Computed values

Compound	System	Method	Average Ni–C bond length between deposited atoms and the substrate [Å]	Average Si–C bond length between deposited atoms and the substrate [Å]
MnP-type NiSi(010) with 7.9 C atoms per nm², deposited at random and annealed	mean of 2 samples, 114 Å² surface cell	r2SCAN	2.05	1.90
C-adsorbed Si-terminated NiSi2(111) surface of the fluorite phase, 1 C atom per cell	cut with its top layer 0.78 Å above the next (Ni) layer, 151 Å² surface cell	r2SCAN	2.02	1.96